Calculated properties

[CCSD(T)//PBE0-D3(BJ)] gas-phase reaction NiCl → Ni + Cl (remark: a ground state's spin is unsure; a large T1 diagnostic): bond strength as the dissociation enthalpy at T = 298 K = 341.6 kJ mol⁻¹